formula  symmetry  system  theory  remark  result
Cu substituting for Ru at the Σ5 (310)[001] symmetric tilt grain boundary in CsCl-type RuAl  -  substituting for Ru 1.7 Å from the boundary plane, one solute atom per 0.84 nm²  r²SCAN  not checked against measurements  E$_{seg}$ relative to a substitutional site in bulk RuAl (negative if bound) 0.46 eV
sapphire (alumina)  -  nitrogen interstitial, ground-state configuration in each charge state  HSE06  the supercell may bias an open shell's anisotropy; not checked against measurements  (0/-1) charge transition level above the VBM at -1.5% hydrostatic volume change 3.857 eV; (0/-1) charge transition level above the VBM at +1.5% hydrostatic volume change 3.908 eV; (0/-1) charge transition level above the VBM at -2% biaxial strain in the (001) plane 3.690 eV; (0/-1) charge transition level above the VBM at +2% biaxial strain in the (001) plane 3.819 eV; (0/-1) charge transition level above the VBM at -1% strain under uniaxial stress along [100], most favorable defect orientation 3.855 eV; (0/-1) charge transition level above the VBM at +1% strain under uniaxial stress along [100], most favorable defect orientation 3.899 eV
native oxide of tungsten, modeled as amorphous WO$_3$ with 4.1 OH per nm²  -  reaction SiMe2(NMe2)2 → SiMe2(NMe2)* + NMe2* (SiMe2(NMe2)2 = bis(dimethylamino)dimethylsilane), supercell area 1.46 nm², p$_{gas}$ = 10 Pa  transition-state theory on ωB97M-V//r2SCAN+rVV10  r2SCAN+rVV10 missed its lab check on sticking probabilities; one patch of a glass that a learned potential made; with estimated vibrations  log10[k(250 °C)/s⁻¹] for the adsorbed precursor state reacting 6.5
an N vacancy near the interface of Si3N4 on the polar faces of GaN  -  6.0 Å into the GaN from interface 2, the N face, (000-1), of GaN against Si3N4, at a site bonded to 4 Ga  HSE06  one site in one model; a metastable level; this method missed its lab check  +3/+2 CTL relative to the GaN VBM 0.40 eV; distance below the GaN CBM of the Fermi level at which charge states +3 and +2 have equal formation energy 2.81 eV; Fermi level above the amorphous Si$_3$N$_4$ VBM at which charge states +3 and +2 have equal formation energy 0.16 eV; depth of the (+3/+2) defect level below the conduction band edge of amorphous Si$_3$N$_4$ 4.29 eV; +2/+1 CTL relative to the GaN VBM 0.35 eV; distance below the GaN CBM of the Fermi level at which charge states +2 and +1 have equal formation energy 2.86 eV
4-atom Ti cluster adsorbed on Si(111) whose top Si atoms each carry one CH$_3$  -  before reaction with the surface  GGA-PBEsol  the same calculation in r2SCAN+rVV10 missed its lab check; a much lower form may have been missed; rests on an intact structure that is metastable against reacting with the surface; the flat form may be barely stable, or a saddle  energy of the heaped or upright form less the flat-lying form -2.89 eV
gas-phase reaction SbMe2(SiH3) → SbMe2 + SiH3  -  -  PBE0-D3(BJ)  -  Sb-Si internuclear distance to the outgoing ligand in the undissociated reactant 2.570 angstrom; total Wiberg-Mayer bond index to the leaving ligand 0.99; relaxed force constant of the bond that breaks 138 N/m; Bader fragment charge of the leaving ligand before dissociation -0.02 e; unrelaxed electronic dissociation energy 252 kJ mol⁻¹
a-InGaZnO$_4$ (cooling rate 270 K/ps)  -  Zn atom (bonded to 4 O at 1.93 to 2.00 Å), quenched sample no. 4, free of defects  LAK on r2SCAN geometries  such values missed their lab check; a learned potential made the glass  ⁶⁷Zn quadrupolar coupling constant C_Q 32.7 MHz
gaseous Al(C2H5)2I  -  -  ωB97X-D3(BJ)  -  total dipole moment 2.23 D
Σ5 (310)[001] symmetric tilt grain boundary in CsCl-type NiAl  -  -  r²SCAN  not checked against measurements  GB energy 1.22 J m⁻²; excess volume per area, ΔV/A 0.39 angstrom
PF$_3$ adsorbed on the Rh(111) surface precovered with 6.0 × 10^14 N atoms/cm²  -  1.01 nm² surface supercell  optB88-vdW//rev-vdW-DF2  the same calculation in rev-vdW-DF2 missed its lab check on clean surfaces; the layer rearranges into a lower form than its reference  adsorbate binding energy (negative = attractive) -1.71 eV; change in E$_{ads}$ with respect to the pristine surface (positive = less strongly bound) 0.10 eV
amorphous oxide with a metal composition of In:Ga:Zn = 3:1:2  -  In atom (neighbours O at 2.05, 2.10, 2.11, 2.19 and 2.21 Å; nearest metal Zn at 2.98 Å; 5.01 Å from the defect) at an O vacancy holding one H (charge 0; as H on metal; the missing O was bonded to 3 In and 1 Ga; nearest metals In at 2.0 Å, Ga at 2.1 Å, In at 2.2 Å, In at 2.3 Å and Zn at 3.2 Å)  HSE06 on r2SCAN geometries  a learned potential made the glass; it may ionize in a larger cell; this form is never the stable one in HSE06  l = 0 component of the spin population in the atom's PAW augmentation sphere 0.002 electrons; on-site p spin magnetisation within the PAW radius 0.002 electrons; spin-up minus spin-down d occupation in the atom's PAW sphere 0.000 electrons
wurtzite-type GaN with lanthanum substituted on 16.7% of the cation sites  -  (0001)-oriented film at +1% biaxial strain, single Ga$_{40}$La$_8$N$_{48}$ special quasirandom structure  r²SCAN  the same calculation in r2SCAN+rVV10 missed its lab check  high-frequency dielectric constant perpendicular to the c axis 6.26; high-frequency dielectric constant parallel to the c axis 6.27
iridium (Ir)  No. 225  I bound to a monovacancy, exposed to HI and H$_2$ at 1 bar each, equilibrium vacancy population, compound formation suppressed  r2SCAN+rVV10 on rescaled r2SCAN geometries  not checked against measurements  log10 of the iodine solubility (atoms per host atom) at 100 °C -68.7; log10 of the iodine solubility (atoms per host atom) at 400 °C -40.2; log10 of the iodine solubility (atoms per host atom) at 800 °C -26.9
gas-phase dissociation GeH2(tBu)⁻ → GeH(tBu) + H⁻  -  -  ωB97M-V//ωB97X-D3(BJ)  not checked against measurements  dissociation energy at 0 K 3.19 eV
electron-impact dissociative attachment of CF$_2$I gas forming CFI and F⁻  -  -  PBE0-D3(BJ)//ωB97X-D3(BJ)  not checked against measurements  thermochemical threshold at 0 K 1.09 eV
amorphous HfO2  -  reaction Hf-O + H2 → Hf-H + H-O of one molecule with one Hf-O bond, at one 2 Å bond picked as typical, with the attacked Hf bonded to 5 O, and the leaving O to 4 Hf at angles of 102°, 108° and 123° to the bond, before the molecule comes  r2SCAN+rVV10  a learned potential made the glass  q$_{Bader}$(attacked Hf) 2.59 e; Bader charge q(O) of the leaving atom -1.33 e
V_O defect in the TiN(111)–m-HfO$_2$(001)–TiN(111) sandwich  -  distance to the outermost electrode plane 0.9 Å, interface 2, neighbours: 1 Hf, 3 Ti, sheet density 6.3×10¹³ cm⁻²  r²SCAN  one site in one model; only its sign was checked against measurements  ΔΦ$_B$,n (> 0 when the effective work function increases) 0.01 eV
GaN(0001), with OH on three in four of the top Ga atoms and H2O on the rest  -  etch step *Ga + *OH + HF(g) + H2O(g) → *Ga-F + H2O(g) + H2O(g) (HF turning OH into H2O, with H2O as the proton's relay), 1.05 nm² cell  r2SCAN+rVV10  not checked against measurements; a barrierless path may exist; a lower path may exist; the polar slab has an unscreened field; the surface is metastable, as it has a lower form  energy of the transition state relative to the isolated reactants -0.95 eV; backward barrier from an intermediate 0.49 eV
the (11-25)[1-100] symmetric tilt grain boundary in hcp Ru  -  -  r²SCAN  -  largest interstitial site radius, taken to the nearest atomic centre rather than the atom's surface 2.22 angstrom
Pca2_1 HfO$_2$:(Al,Gd) with 3.12% Al and 3.12% Gd on the cation sublattice and 1.56% charge-compensating V_O on the O sublattice  -  zero external stress, one Hf$_{30}$AlGdO$_{63}$ SQS supercell, one domain, index 1 for the long axis and 3 for the polar axis, pointing along P relative to fluorite  LDA  not checked against measurements  elastic stiffness constant C$_{44}$ 86 GPa; elastic stiffness constant C$_{55}$ 86 GPa; elastic stiffness constant C$_{66}$ 127 GPa
dissociation of [Ru(C$_6$H$_6$O$_7$)(H$_2$O)$_4$]⁺ into [Ru(C$_6$H$_5$O$_7$)(H$_2$O)$_3$], H$_2$O and H⁺ in water  -  ligand, in any protonation state: citrate  r2SCAN-D4/SMD//B3LYP-D4 with no outer waters and a literature proton hydration energy  the same calculation in ωB97M-V/SMD missed its lab check; the method's mean absolute error on like measurements is 4.0 log units  acidity constant pK_a at 25 °C -4.2
an adatom of H on free-standing monolayer WSe2 (2H) under 4% biaxial tension  -  -  rev-vdW-DF2  depends on the cell's size; the same atoms are lower as another defect; not checked against measurements  binding energy of the free neutral atom to the sheet (positive if bound) 0.80 eV
oxygen vacancy in 1:4:1 amorphous In-Ga-Zn oxide (In:Ga:Zn cation ratio)  -  -  HSE06 (relaxed in HSE06)  a learned potential made the glass; not checked against measurements  std. dev. over samples of the long-range hopping barrier from the deepest site, charge +2 0.35 eV
amorphous oxide with a metal composition of In:Ga:Zn = 1:1:2  -  In atom (bonded to 5 O at 2.05 to 2.19 Å), quenched sample no. 3, free of defects  HSE06 on r2SCAN geometries  such values missed their lab check, which had only other elements; a learned potential made the glass  indium-115 quadrupolar coupling C_Q 277 MHz